formula, space group, method, remark, result
calcium manganese bismuth oxide Ca2MnBiO6, "C2/m, no. 12", WC, doubtful: it includes the strain energy of another functional's geometry, enthalpy of formation -2.13 eV atom⁻¹
MoIr3Co2, P-6m2, PET-OMat-S (machine-learned potential), without LO-TO splitting, highest-frequency Γ mode without LO–TO splitting 250 1/cm
scandium oxide ScO2, "P4_2/mnm, no. 136", HSE06, -, density of electronic states g(E) within roughly 0.2 eV on either side of the Fermi level 0.827 states/eV per atom; total-energy difference E − E_C2/m 649.7 meV/atom
Hg3Zn3S2Se4, "Cm, no. 8", MACE-MPA-0 (machine-learned potential), -, isotropic shear modulus μ (Hill approximation) 17.68 GPa; Young's modulus (Voigt–Reuss–Hill average) 47.43 GPa; VRH Poisson's ratio 0.341; longitudinal sound speed in the polycrystalline material 3.416 km/s; aggregate shear-wave velocity VS 1.677 km/s; Debye temperature from elastic constants 189.5 K